| compound | space group | system | method | remark | result |
|---|---|---|---|---|---|
| TaN | P-6m2 | interstitial Sn | optB86b-vdW on r²SCAN geometries | not checked against measurements; it pushes an atom of N off its site | E_sol(Sn) vs. bulk Sn 14.55 eV |
| 3C-SiC | F-43m | N on C's site next to a vacancy of Si, 3C polytype, charge -1, spin 1, about C3v symmetry, nucleus: Si with 4 C at 1.83 to 1.91 Å, 1.83 Å from the atom with the most spin, mean of 6 alike | PBEsol on HSE06 geometries | - | N↑ − N↓ in the atom's Voronoi cell 0.014 electrons |
| amorphous indium zinc oxide with an atomic In:Zn ratio of 5:1 | - | O atom (of a hydroxyl; neighbours In at 2.10 Å (which has 5 O), In at 2.23 Å (5 O), In at 2.36 Å (6 O); H at 1.018 Å; 1.02 Å from the defect) at an O vacancy holding two H (charge +2; as one H on metal and a hydroxyl; the missing O was bonded to 2 In and 1 Zn; nearest metals Zn at 1.9 Å, In at 2.3 Å, In at 2.5 Å, Zn at 2.7 Å and In at 3.4 Å) | HSE06 ΔSCF on r²SCAN geometries | a learned potential made the glass; without the cell's charged background, about 0.2 eV higher per unit of positive charge | O 1s core-level shift (CLS) from the mean O binding energy in the pristine film 1.24 eV |
| beta-Si₃N₄ | #176 | pair made of hydrogen in an interstitial position and a titanium-for-silicon substitution, global-minimum configuration found for each charge state | HSE06 | not checked against measurements | formation energy change ΔE_form at the VBM for defect charge +1 and a -1.5% hydrostatic change in cell volume 212 meV; formation energy change ΔE_form at the VBM for defect charge +1 and a +1.5% hydrostatic change in cell volume -209 meV; formation enthalpy change of the defect in charge state +1 with -2% equibiaxial strain in the (001) plane, Fermi energy at the valence-band edge 373 meV; formation enthalpy change of the defect in charge state +1 with +2% equibiaxial strain in the (001) plane, Fermi energy at the valence-band edge -444 meV; formation energy at -1% strain under [100] uniaxial stress relative to the unstrained crystal, charge state +1, energetically most favourable orientation, Fermi level at the valence band maximum 42 meV; formation energy at +1% strain under [100] uniaxial stress relative to the unstrained crystal, charge state +1, energetically most favourable orientation, Fermi level at the valence band maximum -90 meV |
| reaction H₂O₂ + Ga(OH)₂(OGaCl₂(H₂O))(H₂O) → GaCl₂(OOH)(H₂O) + Ga(OH)₃(H₂O) in water | - | undissociated species, c = 1 mol/L, pure H2O as implicit solvent only | DLPNO-CCSD(T)/CBS//B3LYP-D4 plus ωB97M-V/SMD solvation | checked against only a few measurements | ΔG_rxn at 25 °C 48.3 kJ mol⁻¹ |
| amorphous SiO₂ surface bearing 4.1 Si-CH₃ groups per square nanometer | - | etch step (*O)2Si(CH3)2 + HF(g) + NH3(g) → (*O)SiF(CH3)2 + *OH + NH3(g) (HF breaking the Si-O back bond, with NH3 as the proton's relay), attack on the 1.64 Å bond of the Si with pre-reaction bonds to O (1.64, 1.65 Å) and C (1.84, 1.85 Å), in a cell of 1.45 nm² | rev-vdW-DF2//r²SCAN+rVV10 | not checked against measurements; one patch of a glass that a learned potential made; one site of one small amorphous model | combined adsorption energy E_ads of both molecules in the pre-reaction complex (negative if favourable) -1.20 eV; ΔE_rxn (separated reactants → separated products, best site found) -1.27 eV |
| interstitial H near the SiO₂/GaN interfaces on both polar faces | - | depth 1.2 Å in GaN from interface 1 between Ga-face (0001) GaN and SiO₂, coordinated by 1 N at q = +1, by 1 Ga at q = -1 | HSE06 | one site in one model; its depth differs with its charge | total spin magnetization in charge state -1 0.00 μ_B; d(H–Ga), shortest bond of the H atom, q = -1 1.536 Å; IAO partial charge on H (charge state -1) -0.08 e |
| polar orthorhombic (Pca21) Hf0.5Zr0.5O2 with Sr on 6.25% of the cation sites and Ta on 12.5% of the cation sites | - | stress-free, one quasi-random Hf13Zr13Ta4Sr2O64 cell | r²SCAN+rVV10 | - | Z*(Ta), mean 6.22 e; Z*(Hf), mean 5.29 e; Z*(Zr), mean 5.35 e; Z*(Sr), mean 2.64 e; Z*(O), mean -2.63 e |
| ZB GaAs | - | antimony hopping between interstitial positions, path: the lowest for long-range travel, charge +1 | r2SCAN | a rival form or path lies close; this method missed its lab check | migration volume (positive if pressure raises the barrier) -3.2 Å^3; biaxial strain sensitivity of the activation energy for migration, (001) plane, tension positive, signed minimum over orientations 13 meV/%; strain derivative of the migration barrier for biaxial strain in the (001) plane (tensile positive), maximum over orientations 22 meV/%; lowest (signed) strain coefficient of the migration energy among orientations, under uniaxial tension along [110] -48 meV/%; max. dE_m/dε over orientations (uniaxial stress ∥ [110], tensile ε > 0) 69 meV/% |
| an extra Ir atom in amorphous ZrO2 | - | charge 0, mean over cells | r2SCAN | a learned potential made the glass | q_Bader(Ir) at the starting point of migration 0.09 e; net magnetic moment (spin) before the hop 1 μ_B; shortest interatomic distance to Ir in the initial state of migration 1.98 Å; elastic strain energy of the glass network at the start of migration 1.60 eV |
| (101̄0) surface of fluorinated wurtzite-type ZnO, 11.9 F atoms/nm² | - | ligand transfer F* + SiBr(CH3)3 → Br* + SiF(CH3)3, which hands Br to a top Zn atom (originally bonded to 4 F and 1 O), A = 1.34 nm² per surface cell | transition-state theory on r²SCAN+rVV10 | this method missed its lab check on barriers; the barrier may be largely the molecule's release from another site; the surface is metastable, as it has a lower form | log10(k/s⁻¹) from the adsorbed state at 150 °C 6.0; log10(k/s⁻¹) from the adsorbed state at 250 °C 7.2; log10(k/s⁻¹) from the adsorbed state at 350 °C 8.1 |
| Be-substituted rocksalt CaO (2 Be_Ca per 16-f.u. cell) | - | one special quasirandom structure, stress-free, space group P1̄ | HSE06 on r²SCAN+rVV10 geometries | not checked against measurements | calculated VBM–CBM gap 5.71 eV |
| gaseous InHFCl | - | name: chlorofluorohydridoindium | G0W0@ωB97X-D3(BJ)//ωB97X-D3(BJ) | - | vertical ionization energy from occupied level 1 (counted from the HOMO, degenerate levels as one) 11.8 eV |
| gaseous BMe2(dmp) | - | name: (3-dimethylaminopropyl)dimethylborane | ωB97X-D3(BJ) | - | θ_max(C–B–N) 110 ° |
| SnO₂ (amorphous) | - | reaction Sn-O + HBr → Sn-Br + H-O of one molecule with one Sn-O bond, one typical bond, r = 2.05 Å, θ(Sn–O–Sn) = 102°/130° to it, nearest neighbors of attacked Sn: 6 O, of leaving O: 3 Sn | rev-vdW-DF2 on r²SCAN+rVV10 geometries | barely checked against measurements; a learned potential made the glass; other bonds change too; probably about 0.2 eV too low, to judge by coupled cluster on molecules; the search is unsure in glasses with a metal | activation energy relative to the molecule's lowest-energy state next to the bond 0.14 eV |
| CoPtO₂ | #166 | (0001) facet, delafossite structure, 17.8 Å slab, relaxed in the 1×1 cell, cut between atomic planes 2.00 Å apart, with O outermost on one side and Pt on the other, on the side cut with Pt outermost, for the O atom 2.14 Å below the outermost atom | r2SCAN | r2SCAN probably overstates the clean faces' magnetism | atomic displacement along the outward surface normal from the bulk-truncated position 0.00 Å; displacement parallel to the surface from the ideal bulk site 0.01 Å; q_Bader -0.93 e; d_min(O-Co) 1.888 Å; site-resolved magnetic moment 0.11 μ_B |
| α-quartz GeO₂ | #152 | pair made of an yttrium-for-germanium substitution and a phosphorus-for-germanium substitution, charge +1, spin 1/2, about C1 symmetry, nucleus: Ge with 4 O at 1.74 Å, 3.68 Å from the atom with the most spin | PBEsol on HSE06 geometries | a lower, rearranged state exists; the isotropic part lacks core polarization | a_iso(⁷³Ge) 1.00 MHz; anisotropic ⁷³Ge hyperfine coupling constant b (A∥ = a + 2b) -0.06 MHz |
| alpha-GaN | - | pair made of a magnesium-for-gallium substitution and an iron-for-gallium substitution, charge -1, spin 5/2, about Cs symmetry, nucleus: Fe with 4 N at 1.92 to 1.98 Å, part of the defect and with the most spin | r²SCAN on HSE06 geometries | - | N↑ − N↓ in the atom's Voronoi cell 3.978 electrons |
| ZnF₂(110) surface | - | ligand transfer F* + BBr3 → Br* + BFBr2, which hands Br to a top Zn atom (originally bonded to 5 F), A = 1.65 nm² per surface cell | transition-state theory on RPBE//r²SCAN+rVV10 | r2SCAN+rVV10 missed its lab check on barriers; a higher saddle may lie on the way; a lower path may exist | log10(k/s⁻¹) from the adsorbed state at 150 °C 10.0; log10(k/s⁻¹) from the adsorbed state at 250 °C 10.7 |
| amorphous Ga-Zn oxide (Ga:Zn = 1:2) | - | Ga atom (bonded to 5 O at 1.83 to 2.28 Å), defect-free, quenched sample 6 | r2SCAN | such values missed their lab check; a learned potential made the glass; the sign means little, as η is near 1 | ⁷¹Ga quadrupole coupling constant (C_Q) 28.4 MHz; electric-field-gradient (EFG) asymmetry η 0.90 |
| a-In–Ga–Zn–O with cation ratio In:Ga:Zn = 1:1:4 | - | O atom (bonded to 2 Ga and 1 Zn; 1.82 Å from the defect) at interstitial H (charge -1; as a hydroxyl; nearest metals Ga at 2.4 Å, Ga at 2.6 Å, Ga at 2.6 Å, Zn at 2.7 Å and Zn at 2.8 Å) | r2SCAN | such values missed their lab check; a learned potential made the glass; it may ionize in a larger cell; metals trap two of the electrons, and in HSE06 such forms are almost never as stable as charge +1; includes a lasting rearrangement of the glass | ¹⁷O C_Q 4.63 MHz; electric-field-gradient (EFG) asymmetry η 0.32 |
| α-Al2O3 | R-3c | C on O's site next to Ge on Al's site, charge 0, spin 1/2, about C1 symmetry, nucleus: Ge with 1 C at 1.83 Å and 5 O at 1.88 to 2.09 Å, part of the defect, 1.83 Å from the atom with the most spin | PBEsol on HSE06 geometries | the isotropic part lacks core polarization | a_iso(⁷³Ge) 27.1 MHz; anisotropic ⁷³Ge hyperfine coupling constant b (A∥ = a + 2b) -0.98 MHz |
| BN | F-43m | Be on B's site next to Mg on B's site, charge -1, spin 1/2, about Cs symmetry, nucleus: B with 4 N at 1.53 to 1.57 Å, 2.75 Å from the atom with the most spin, mean of 2 alike | DD-PBE0 on HSE06 geometries | - | isotropic ¹¹B hyperfine coupling constant -5.43 MHz; ¹¹B anisotropic hyperfine constant b (A∥ = a + 2b) 0.79 MHz; ¹¹B quadrupolar coupling constant CQ -0.39 MHz; N↑ − N↓ in the atom's Voronoi cell -0.004 electrons |
| the reaction SiH3CH3* → CH3* + SiH3* on Si-terminated CoSi2(111) precovered with 5.4 Co per nm² | - | 1.12 nm² cell | harmonic transition-state theory on rev-vdW-DF2 | this method missed its lab check on clean surfaces' barriers; an adsorbed state may be short-lived; it may split as it lands; only an estimate, as no saddle converged | log10(kf/s⁻¹) at 200 °C 4.7; log10(kf/s⁻¹) at 300 °C 5.9; log10(kf/s⁻¹) at 400 °C 6.8 |